Calculated properties

| crystal | symmetry | functional | remark | result |
|---|---|---|---|---|
| Mg3PdAu | No. 63 | DFT (r2SCAN) | - | 11 component of the elastic stiffness tensor in Voigt notation 159 GPa; 12 component of the elastic stiffness tensor in Voigt notation 63.2 GPa; 13 component of the elastic stiffness tensor in Voigt notation 30.2 GPa; 22 component of the elastic stiffness tensor in Voigt notation 77.0 GPa; 23 component of the elastic stiffness tensor in Voigt notation 63.0 GPa; 33 component of the elastic stiffness tensor in Voigt notation 160 GPa |
| EuHP4O12 | P-1 | DFT (r2SCAN) | - | 44 component of the elastic stiffness tensor in Voigt notation 29.3 GPa; 55 component of the elastic stiffness tensor in Voigt notation 21.0 GPa; 66 component of the elastic stiffness tensor in Voigt notation 41.0 GPa; 14 component of the elastic stiffness tensor in Voigt notation 4.8 GPa; 15 component of the elastic stiffness tensor in Voigt notation -15.4 GPa; 16 component of the elastic stiffness tensor in Voigt notation 0.2 GPa |
| gamma-cesium lead chloride | - | r2SCAN+rVV10 | - | 44 component of the elastic stiffness tensor in Voigt notation 6.9 GPa; 55 component of the elastic stiffness tensor in Voigt notation 14.9 GPa; 66 component of the elastic stiffness tensor in Voigt notation 7.9 GPa |
| Na3Y3HfS8 | No. 166 | DFT (r2SCAN) | - | 11 component of the elastic stiffness tensor in Voigt notation 114 GPa; 12 component of the elastic stiffness tensor in Voigt notation 28.0 GPa; 13 component of the elastic stiffness tensor in Voigt notation 20.2 GPa; 33 component of the elastic stiffness tensor in Voigt notation 56.6 GPa; 44 component of the elastic stiffness tensor in Voigt notation 22.0 GPa; 14 component of the elastic stiffness tensor in Voigt notation -4.1 GPa |
| Na2CaCeSe4 | No. 10 | r2SCAN+rVV10 | - | 44 component of the elastic stiffness tensor in Voigt notation 23.0 GPa; 55 component of the elastic stiffness tensor in Voigt notation 23.4 GPa; 66 component of the elastic stiffness tensor in Voigt notation 27.8 GPa; 15 component of the elastic stiffness tensor in Voigt notation -6.9 GPa; 25 component of the elastic stiffness tensor in Voigt notation 6.2 GPa; 35 component of the elastic stiffness tensor in Voigt notation -0.7 GPa |
| Y2IrAgAl4 | No. 38 | DFT (r2SCAN) | - | 11 component of the elastic stiffness tensor in Voigt notation 149 GPa; 12 component of the elastic stiffness tensor in Voigt notation 92.0 GPa; 13 component of the elastic stiffness tensor in Voigt notation 38.4 GPa; 22 component of the elastic stiffness tensor in Voigt notation 192 GPa; 23 component of the elastic stiffness tensor in Voigt notation 67.2 GPa; 33 component of the elastic stiffness tensor in Voigt notation 150 GPa |
| TiVCr | Imma | DFT (r2SCAN) | - | 44 component of the elastic stiffness tensor in Voigt notation 56.9 GPa; 55 component of the elastic stiffness tensor in Voigt notation 24.0 GPa; 66 component of the elastic stiffness tensor in Voigt notation 45.2 GPa |
| IrV2S6 | P-1 | r2SCAN+rVV10 | - | 44 component of the elastic stiffness tensor in Voigt notation 33.8 GPa; 55 component of the elastic stiffness tensor in Voigt notation 45.5 GPa; 66 component of the elastic stiffness tensor in Voigt notation 22.1 GPa; 14 component of the elastic stiffness tensor in Voigt notation -9.0 GPa; 15 component of the elastic stiffness tensor in Voigt notation -0.7 GPa; 16 component of the elastic stiffness tensor in Voigt notation 0.1 GPa |
| ordered Mg0.5Zn2.5Ni2 | No. 123 | DFT (r2SCAN) | elastically unstable | 11 component of the elastic stiffness tensor in Voigt notation 141 GPa; 12 component of the elastic stiffness tensor in Voigt notation 144 GPa; 13 component of the elastic stiffness tensor in Voigt notation 99.0 GPa; 33 component of the elastic stiffness tensor in Voigt notation 156 GPa; 44 component of the elastic stiffness tensor in Voigt notation 99.5 GPa; 66 component of the elastic stiffness tensor in Voigt notation 104 GPa |
| Na2Ga2GeSe6 | Fdd2 | r2SCAN+rVV10 | - | 11 component of the elastic stiffness tensor in Voigt notation 57.0 GPa; 12 component of the elastic stiffness tensor in Voigt notation 18.9 GPa; 13 component of the elastic stiffness tensor in Voigt notation 26.7 GPa; 22 component of the elastic stiffness tensor in Voigt notation 47.0 GPa; 23 component of the elastic stiffness tensor in Voigt notation 15.1 GPa; 33 component of the elastic stiffness tensor in Voigt notation 32.2 GPa |
| Ca3Mg4Ga4 | No. 71 | DFT (r2SCAN) | - | 11 component of the elastic stiffness tensor in Voigt notation 64.5 GPa; 12 component of the elastic stiffness tensor in Voigt notation 36.6 GPa; 13 component of the elastic stiffness tensor in Voigt notation 32.8 GPa; 22 component of the elastic stiffness tensor in Voigt notation 67.6 GPa; 23 component of the elastic stiffness tensor in Voigt notation 19.3 GPa; 33 component of the elastic stiffness tensor in Voigt notation 87.2 GPa |
| SrRhGa4 | No. 51 | DFT (r2SCAN) | - | 44 component of the elastic stiffness tensor in Voigt notation 52.9 GPa; 55 component of the elastic stiffness tensor in Voigt notation 23.4 GPa; 66 component of the elastic stiffness tensor in Voigt notation 60.1 GPa |
| ScPd5As | No. 123 | DFT (r2SCAN) | - | 11 component of the elastic stiffness tensor in Voigt notation 224 GPa; 12 component of the elastic stiffness tensor in Voigt notation 135 GPa; 13 component of the elastic stiffness tensor in Voigt notation 120 GPa; 33 component of the elastic stiffness tensor in Voigt notation 236 GPa; 44 component of the elastic stiffness tensor in Voigt notation 66.9 GPa; 66 component of the elastic stiffness tensor in Voigt notation 74.0 GPa |
| KH2C10O8S4 | No. 2 | DFT (r2SCAN) | - | 11 component of the elastic stiffness tensor in Voigt notation 20.5 GPa; 12 component of the elastic stiffness tensor in Voigt notation 14.8 GPa; 13 component of the elastic stiffness tensor in Voigt notation 13.5 GPa; 22 component of the elastic stiffness tensor in Voigt notation 25.9 GPa; 23 component of the elastic stiffness tensor in Voigt notation 15.5 GPa; 33 component of the elastic stiffness tensor in Voigt notation 24.5 GPa |
| Nb6CP2 | No. 12 | DFT (r2SCAN) | - | 11 component of the elastic stiffness tensor in Voigt notation 266 GPa; 12 component of the elastic stiffness tensor in Voigt notation 170 GPa; 13 component of the elastic stiffness tensor in Voigt notation 173 GPa; 22 component of the elastic stiffness tensor in Voigt notation 362 GPa; 23 component of the elastic stiffness tensor in Voigt notation 128 GPa; 33 component of the elastic stiffness tensor in Voigt notation 399 GPa |
| Zr6N5 | No. 12 | DFT (r2SCAN) | - | 46 component of the elastic stiffness tensor in Voigt notation 12.9 GPa |
| TaRh5 | No. 65 | DFT (r2SCAN) | - | 11 component of the elastic stiffness tensor in Voigt notation 420 GPa; 12 component of the elastic stiffness tensor in Voigt notation 211 GPa; 13 component of the elastic stiffness tensor in Voigt notation 206 GPa; 22 component of the elastic stiffness tensor in Voigt notation 423 GPa; 23 component of the elastic stiffness tensor in Voigt notation 196 GPa; 33 component of the elastic stiffness tensor in Voigt notation 421 GPa |
| SrMn2AsP | No. 107 | DFT (r2SCAN) | - | 11 component of the elastic stiffness tensor in Voigt notation 124 GPa; 12 component of the elastic stiffness tensor in Voigt notation 17.6 GPa; 13 component of the elastic stiffness tensor in Voigt notation 29.6 GPa; 33 component of the elastic stiffness tensor in Voigt notation 82.7 GPa; 44 component of the elastic stiffness tensor in Voigt notation 13.0 GPa; 66 component of the elastic stiffness tensor in Voigt notation 36.0 GPa |
| ordered Mg1.5Zn3.5Au | No. 166 | DFT (r2SCAN) | - | 11 component of the elastic stiffness tensor in Voigt notation 142 GPa; 12 component of the elastic stiffness tensor in Voigt notation 62.5 GPa; 13 component of the elastic stiffness tensor in Voigt notation 51.7 GPa; 33 component of the elastic stiffness tensor in Voigt notation 184 GPa; 44 component of the elastic stiffness tensor in Voigt notation 41.7 GPa; 14 component of the elastic stiffness tensor in Voigt notation 2.2 GPa |
| YBi2O4Cl | No. 123 | DFT (r2SCAN) | - | 11 component of the elastic stiffness tensor in Voigt notation 180 GPa; 12 component of the elastic stiffness tensor in Voigt notation 96.3 GPa; 13 component of the elastic stiffness tensor in Voigt notation 31.4 GPa; 33 component of the elastic stiffness tensor in Voigt notation 90.5 GPa; 44 component of the elastic stiffness tensor in Voigt notation 23.0 GPa; 66 component of the elastic stiffness tensor in Voigt notation 91.8 GPa |
| DyFeB4 | Pbam | DFT (r2SCAN) | - | 11 component of the elastic stiffness tensor in Voigt notation 519 GPa; 12 component of the elastic stiffness tensor in Voigt notation 71.2 GPa; 13 component of the elastic stiffness tensor in Voigt notation 68.4 GPa; 22 component of the elastic stiffness tensor in Voigt notation 506 GPa; 23 component of the elastic stiffness tensor in Voigt notation 72.3 GPa; 33 component of the elastic stiffness tensor in Voigt notation 365 GPa |
| potassium lutetium double phosphate (K3Lu(PO4)2) | No. 11 | DFT (r2SCAN) | - | 11 component of the elastic stiffness tensor in Voigt notation 90.8 GPa; 12 component of the elastic stiffness tensor in Voigt notation 18.2 GPa; 13 component of the elastic stiffness tensor in Voigt notation 31.9 GPa; 22 component of the elastic stiffness tensor in Voigt notation 137 GPa; 23 component of the elastic stiffness tensor in Voigt notation 45.4 GPa; 33 component of the elastic stiffness tensor in Voigt notation 158 GPa |
| YCoP | No. 109 | DFT (r2SCAN) | - | 11 component of the elastic stiffness tensor in Voigt notation 195 GPa; 12 component of the elastic stiffness tensor in Voigt notation 75.7 GPa; 13 component of the elastic stiffness tensor in Voigt notation 95.3 GPa; 33 component of the elastic stiffness tensor in Voigt notation 227 GPa; 44 component of the elastic stiffness tensor in Voigt notation 62.4 GPa; 66 component of the elastic stiffness tensor in Voigt notation 68.2 GPa |
| Mg2Pt2In | No. 71 | DFT (r2SCAN) | - | 11 component of the elastic stiffness tensor in Voigt notation 225 GPa; 12 component of the elastic stiffness tensor in Voigt notation 99.0 GPa; 13 component of the elastic stiffness tensor in Voigt notation 64.9 GPa; 22 component of the elastic stiffness tensor in Voigt notation 271 GPa; 23 component of the elastic stiffness tensor in Voigt notation 48.2 GPa; 33 component of the elastic stiffness tensor in Voigt notation 126 GPa |